Calculated properties

Calculations on Sr6ScRu2O12 (C2/m) with r2SCAN meta-GGA yield an average QTAIM charge of Sr of 1.60 e, an average QTAIM charge of Sc of 2.04 e, an average QTAIM charge of Ru of 1.97 e and an average QTAIM charge of O of -1.30 e.
Calculations on AlSbSe3 (Cmc21) with r²SCAN+rVV10 yield an average QTAIM charge of Al of 2.20 e, an average QTAIM charge of Sb of 1.06 e and an average QTAIM charge of Se of -1.09 e.